Within r²SCAN+rVV10//rev-vdW-DF2, the reaction AlH(CH3)2* → Al(CH3)2* + H* on Al-terminated γ-TiAl(110) precovered with 17.5 F per nm² (1.37 nm² cell) (remark: the same calculation in rev-vdW-DF2 missed its lab check on clean surfaces' barriers; the surface itself rearranges; the layer has a lower arrangement that the search missed; the barrier may be too high, as the path starts above the reactants' lowest state; the layer rearranges into a higher form than its reference, and a lower one may exist; the search may have missed a lower arrangement of the layer; may include a further rebuilding of the surface; the slab's lower magnetic state isn't used) is found to have a reverse reaction barrier with respect to separately adsorbed products of 2.05 eV.
Within rev-vdW-DF2, the reaction AlH(CH3)2* → AlH(CH3)* + CH3* on Al/Ni-terminated NiAl(110) precovered with 7.5 CH3 per nm² (0.94 nm² cell) (remark: this method missed its lab check on clean surfaces' barriers; the layer rearranges into a lower form than its reference; the barrier may be far too high, as the path may not begin at the reactant's lowest pose; counts from the reactant's rearranged layer; the top may be too high, as its layer is in a higher form than the reactant's) is found to have a reverse reaction barrier with respect to separately adsorbed products of 1.02 eV.
Within optB88-vdW//rev-vdW-DF2, the reaction HCOOH* → HCO* + OH* on Ru(0001) precovered with 1.9 chd per nm² (1.59 nm² cell, chd: 1,3-cyclohexadiene) (remark: the same calculation in rev-vdW-DF2 missed its lab check on clean surfaces' barriers; an adsorbed state may be short-lived) is found to have a reverse reaction barrier with respect to separately adsorbed products of 0.80 eV.
Within rev-vdW-DF2, the dissociation of AlH(CH3)2* into AlH(CH3)* and CH3* on the Al-terminated Al3Ti(110) slab precovered by CH3CH(CH3)O at 3.6 per nm² (slab area 1.4 × 10⁻¹⁴ cm² per cell) (remark: this method missed its lab check on clean surfaces' barriers; the layer rearranges into a higher form than its reference, and a lower one may exist; only an estimate, as no saddle converged) is found to have a reverse reaction barrier with respect to separately adsorbed products of 0.70 eV and an apparent activation energy relative to the gas-phase reactant of -0.94 eV.